Calculations on Sr5In2As6 (space group Pbam) with r²SCAN+rVV10 yield a DOS effective mass m_d* of the conduction band of 0.57 m0, a N_C (300 K) of 1.1e+19 per cm³, an energy offset of the second conduction band from the first of 0.00 eV, a hole eff. mass of 0.52 m0, an effective hole mass for density of states calculations of 1.7 m0 and a hole effective density of states (Nv) at 300 K of 5.6e+19 per cm³.

Calculations on KLiCeSe3 (space group P21/m) with r²SCAN+rVV10 yield a DOS effective mass m_d* of the conduction band of 27 m0, a N_C (300 K) of 3.5e+21 per cm³, an energy offset of the second conduction band from the first of 0.00 eV, a hole eff. mass of 4.1 m0, an effective hole mass for density of states calculations of 6.2 m0 and a hole effective density of states (Nv) at 300 K of 3.9e+20 per cm³.

Calculations on F6 Ni1 Pd1 (space group R-3) with r²SCAN+U yield a DOS effective mass m_d* of the conduction band of 8.3 m0, a N_C (300 K) of 6e+20 per cm³, an energy offset of the next same-spin conduction band of 0.10 eV, an E_CBM(opposite spin) − E_CBM of 0.07 eV, a hole eff. mass of 4.8 m0 and an effective hole mass for density of states calculations of 8.5 m0.

Calculations on C8H6Cl3NO (space group Pc) with r²SCAN+rVV10 yield a DOS effective mass m_d* of the conduction band of 3.3 m0, a N_C (300 K) of 1.5e+20 per cm³, an energy offset of the second conduction band from the first of 0.00 eV, a hole eff. mass of 5.0 m0, an effective hole mass for density of states calculations of 5.8 m0 and a hole effective density of states (Nv) at 300 K of 3.5e+20 per cm³.

Calculations on Ac2 Cs2 O6 Pu1 (space group C2/m) with r²SCAN yield a DOS effective mass m_d* of the conduction band of 4.3 m0, a N_C (300 K) of 2.2e+20 per cm³, an energy offset of the next same-spin conduction band of 0.08 eV, an E_CBM(opposite spin) − E_CBM of 0.81 eV, a hole eff. mass of 32 m0 and an effective hole mass for density of states calculations of 19 m0.

With r²SCAN+rVV10, we obtain for Bi1 Na2 Rb4 Sb1 (space group P-6m2) a DOS effective mass m_d* of the conduction band of 0.13 m0, a N_C (300 K) of 1.2e+18 per cm³, an energy offset of the second conduction band from the first of 1.71 eV, a hole eff. mass of 2.4 m0, an effective hole mass for density of states calculations of 3.7 m0 and a hole effective density of states (Nv) at 300 K of 1.8e+20 per cm³.

With r²SCAN+rVV10, we obtain for Ba1 S1 Se1 Sn1 (space group P63mc) a DOS effective mass m_d* of the conduction band of 5.9 m0, a N_C (300 K) of 3.6e+20 per cm³, an energy offset of the second conduction band from the first of 0.00 eV, a hole eff. mass of 0.22 m0, an effective hole mass for density of states calculations of 0.33 m0 and a hole effective density of states (Nv) at 300 K of 4.8e+18 per cm³.

With r²SCAN+U, we obtain for Co2 O3 (space group R-3c) a DOS effective mass m_d* of the conduction band of 8.6 m0, a N_C (300 K) of 6.3e+20 per cm³, an energy offset of the second conduction band from the first of 0.15 eV, a hole eff. mass of 4.1 m0, an effective hole mass for density of states calculations of 19 m0 and a hole effective density of states (Nv) at 300 K of 2e+21 per cm³.

Calculations on Be1 Cd1 P4 Sn2 (space group I-4) with r²SCAN yield a DOS effective mass m_d* of the conduction band of 0.49 m0, a N_C (300 K) of 8.7e+18 per cm³, an energy offset of the second conduction band from the first of 0.33 eV, a hole eff. mass of 0.38 m0, an effective hole mass for density of states calculations of 0.90 m0 and a hole effective density of states (Nv) at 300 K of 2.1e+19 per cm³.

Calculations on Ba2CdB6O12 (space group R-3) with r²SCAN yield a DOS effective mass m_d* of the conduction band of 0.56 m0, a N_C (300 K) of 1.1e+19 per cm³, an energy offset of the second conduction band from the first of 1.60 eV, a hole eff. mass of 3.2 m0, an effective hole mass for density of states calculations of 9.3 m0 and a hole effective density of states (Nv) at 300 K of 7.2e+20 per cm³.

Calculations on Ga1 Li2 Mn3 O8 (space group C2/m) with r²SCAN+U yield a DOS effective mass m_d* of the conduction band of 1.8 m0, a N_C (300 K) of 6.3e+19 per cm³, an energy offset of the next same-spin conduction band of 0.11 eV, a hole eff. mass of 2.5 m0, an effective hole mass for density of states calculations of 4.1 m0 and a hole effective density of states (Nv) at 300 K of 2.1e+20 per cm³.

With r²SCAN, we obtain for O2 Zr1 (space group Pnma) a DOS effective mass m_d* of the conduction band of 4.6 m0, a N_C (300 K) of 2.4e+20 per cm³, an energy offset of the second conduction band from the first of 0.00 eV, a hole eff. mass of 2.2 m0, an effective hole mass for density of states calculations of 4.0 m0 and a hole effective density of states (Nv) at 300 K of 2e+20 per cm³.

Calculations on Cs1 N3 O11 U1 (space group R-3c) with r²SCAN yield a DOS effective mass m_d* of the conduction band of 49 m0, a N_C (300 K) of 8.6e+21 per cm³, an energy offset of the second conduction band from the first of 0.00 eV, a hole eff. mass of 48 m0, an effective hole mass for density of states calculations of 35 m0 and a hole effective density of states (Nv) at 300 K of 5.2e+21 per cm³.

With r²SCAN+rVV10, we obtain for Ac1 Cs1 Ge1 S4 (space group P21/m) a DOS effective mass m_d* of the conduction band of 0.89 m0, a N_C (300 K) of 2.1e+19 per cm³, an energy offset of the second conduction band from the first of 0.34 eV, a hole eff. mass of 0.79 m0, an effective hole mass for density of states calculations of 2.3 m0 and a hole effective density of states (Nv) at 300 K of 8.9e+19 per cm³.

With r²SCAN+rVV10, we obtain for Cl1 Cs1 I2 Pb1 (space group P4/mmm) a DOS effective mass m_d* of the conduction band of 0.62 m0, a N_C (300 K) of 1.2e+19 per cm³, an energy offset of the second conduction band from the first of 0.00 eV, a hole eff. mass of 0.17 m0, an effective hole mass for density of states calculations of 0.16 m0 and a hole effective density of states (Nv) at 300 K of 1.7e+18 per cm³.

With r²SCAN+U, we obtain for Al2 La3 Mo1 O9 (space group P-3m1) a DOS effective mass m_d* of the conduction band of 0.93 m0, a N_C (300 K) of 2.3e+19 per cm³, an energy offset of the next same-spin conduction band of 0.00 eV, a hole eff. mass of 3.7 m0, an effective hole mass for density of states calculations of 8.1 m0 and a hole effective density of states (Nv) at 300 K of 5.7e+20 per cm³.

Calculations on C6H8CaO7 (space group C2/m) with r²SCAN+rVV10 yield a DOS effective mass m_d* of the conduction band of 6.3 m0, a N_C (300 K) of 3.9e+20 per cm³, an energy offset of the second conduction band from the first of 0.23 eV, a hole eff. mass of 7.4 m0, an effective hole mass for density of states calculations of 9.0 m0 and a hole effective density of states (Nv) at 300 K of 6.8e+20 per cm³.

With r²SCAN+rVV10, we obtain for Cs1 Hg1 Te1 (space group Immm) a DOS effective mass m_d* of the conduction band of 1.0 m0, a N_C (300 K) of 2.5e+19 per cm³, an energy offset of the second conduction band from the first of 0.88 eV, a hole eff. mass of 0.38 m0, an effective hole mass for density of states calculations of 1.6 m0 and a hole effective density of states (Nv) at 300 K of 4.9e+19 per cm³.

Calculations on Br4 Cl2 Rb2 U1 (space group C2/m) with r²SCAN+U yield a DOS effective mass m_d* of the conduction band of 9.7 m0, a N_C (300 K) of 7.6e+20 per cm³, an energy offset of the next same-spin conduction band of 0.00 eV, an E_CBM(opposite spin) − E_CBM of 0.93 eV, a hole eff. mass of 5.9 m0 and an effective hole mass for density of states calculations of 3.0 m0.

Calculations on Cd1 F4 K1 Tl1 (space group I4mm) with r²SCAN yield a DOS effective mass m_d* of the conduction band of 3.5 m0, a N_C (300 K) of 1.6e+20 per cm³, an energy offset of the second conduction band from the first of 1.75 eV, a hole eff. mass of 2.3 m0, an effective hole mass for density of states calculations of 7.5 m0 and a hole effective density of states (Nv) at 300 K of 5.1e+20 per cm³.

With r²SCAN, we obtain for Na2CuAlAs2 (space group Ibam) a DOS effective mass m_d* of the conduction band of 0.14 m0, a N_C (300 K) of 1.3e+18 per cm³, an energy offset of the second conduction band from the first of 0.38 eV, a hole eff. mass of 0.42 m0, an effective hole mass for density of states calculations of 0.60 m0 and a hole effective density of states (Nv) at 300 K of 1.2e+19 per cm³.

With r²SCAN+rVV10, we obtain for Tc(SO4)2 (space group C2/c) a DOS effective mass m_d* of the conduction band of 19 m0, a N_C (300 K) of 2.1e+21 per cm³, an energy offset of the next same-spin conduction band of 0.04 eV, a hole eff. mass of 24 m0, an effective hole mass for density of states calculations of 21 m0 and a hole effective density of states (Nv) at 300 K of 2.4e+21 per cm³.

With r²SCAN, we obtain for chalcopyrite MgSnP2 a DOS effective mass m_d* of the conduction band of 0.18 m0, a N_C (300 K) of 1.9e+18 per cm³, an energy offset of the second conduction band from the first of 0.15 eV, a hole eff. mass of 0.62 m0, an effective hole mass for density of states calculations of 0.80 m0 and a hole effective density of states (Nv) at 300 K of 1.8e+19 per cm³.

Calculations on Au2 K1 Na3 Sb2 (space group Pm) with r²SCAN+rVV10 yield a DOS effective mass m_d* of the conduction band of 0.34 m0, a N_C (300 K) of 4.9e+18 per cm³, an energy offset of the second conduction band from the first of 0.60 eV, a hole eff. mass of 0.79 m0, an effective hole mass for density of states calculations of 0.88 m0 and a hole effective density of states (Nv) at 300 K of 2.1e+19 per cm³.

With r²SCAN+U, we obtain for H2 Mn3 O16 P4 Pb2 (space group P21/c) a DOS effective mass m_d* of the conduction band of 2.4 m0, a N_C (300 K) of 9.4e+19 per cm³, an energy offset of the next same-spin conduction band of 0.02 eV, a hole eff. mass of 26 m0, an effective hole mass for density of states calculations of 11 m0 and a hole effective density of states (Nv) at 300 K of 9.3e+20 per cm³.

Calculations on Rb3CaF6 (space group P-1) with r²SCAN yield a DOS effective mass m_d* of the conduction band of 8.6 m0, a N_C (300 K) of 6.3e+20 per cm³, a hole eff. mass of 5.7 m0, an effective hole mass for density of states calculations of 10 m0, a hole effective density of states (Nv) at 300 K of 8.1e+20 per cm³ and an energy separation to the next valence band of the same spin of 0.01 eV.

Calculations on Al1 C1 O1 Y1 (space group R-3m) with r²SCAN yield a DOS effective mass m_d* of the conduction band of 1.5 m0, a N_C (300 K) of 4.8e+19 per cm³, an energy offset of the second conduction band from the first of 1.68 eV, a hole eff. mass of 0.62 m0, an effective hole mass for density of states calculations of 1.8 m0 and a hole effective density of states (Nv) at 300 K of 6.1e+19 per cm³.

Calculations on Al1 Li1 Sb2 Sr1 (space group P3m1) with r²SCAN+rVV10 yield a DOS effective mass m_d* of the conduction band of 0.11 m0, a N_C (300 K) of 9.5e+17 per cm³, an energy offset of the second conduction band from the first of 1.57 eV, a hole eff. mass of 0.40 m0, an effective hole mass for density of states calculations of 0.80 m0 and a hole effective density of states (Nv) at 300 K of 1.8e+19 per cm³.

With r²SCAN+rVV10, we obtain for C4H7NO4 (space group P21) a DOS effective mass m_d* of the conduction band of 5.8 m0, a N_C (300 K) of 3.5e+20 per cm³, an energy offset of the second conduction band from the first of 0.24 eV, a hole eff. mass of 2.2 m0, an effective hole mass for density of states calculations of 3.4 m0 and a hole effective density of states (Nv) at 300 K of 1.6e+20 per cm³.

Calculations on Ba2 Bi1 O6 Pa1 (space group Fm-3m) with r²SCAN yield a DOS effective mass m_d* of the conduction band of 42 m0, a N_C (300 K) of 6.8e+21 per cm³, an energy offset of the second conduction band from the first of 0.37 eV, a hole eff. mass of 0.84 m0, an effective hole mass for density of states calculations of 2.0 m0 and a hole effective density of states (Nv) at 300 K of 7.2e+19 per cm³.

Calculations on Cl4 Na6 O1 (space group R-3c) with r²SCAN yield a DOS effective mass m_d* of the conduction band of 0.42 m0, a N_C (300 K) of 6.8e+18 per cm³, an energy offset of the second conduction band from the first of 2.30 eV, a hole eff. mass of 2.8 m0, an effective hole mass for density of states calculations of 11 m0 and a hole effective density of states (Nv) at 300 K of 8.9e+20 per cm³.

Calculations on F8 Hg1 Na2 Zn1 (space group P-1) with r²SCAN yield a DOS effective mass m_d* of the conduction band of 17 m0, a N_C (300 K) of 1.7e+21 per cm³, an energy offset of the next same-spin conduction band of 0.63 eV, a hole eff. mass of 14 m0, an effective hole mass for density of states calculations of 19 m0 and a hole effective density of states (Nv) at 300 K of 2.1e+21 per cm³.